Computed values

Boltzmann equation in PET-OMAD (on a structure that the potential relaxed and DFT didn't) predicts that chalcopyrite CdSiAs2 (I-42d) (temperature: 300) has an average κ_L at 300 K (MLIP, BTE) of 6.10 W/(m K), a lattice thermal conductivity along the most conductive direction at 300 K from the Boltzmann transport equation with a machine-learned potential of 6.20 W/(m K), a smallest principal value of the MLIP-based BTE lattice thermal conductivity tensor at 300 K of 5.80 W/(m K), a highest-to-lowest directional ratio of lattice thermal conductivity κ_l at 300 K obtained by solving the BTE with a machine learning potential (MLP) of 1.08, an isotopically pure mean κ_L at 300 K (MLIP, BTE) of 6.20 W/(m K) and a mean relative phonon linewidth at 300 K (BTE, machine-learning potential) of 1.2 %.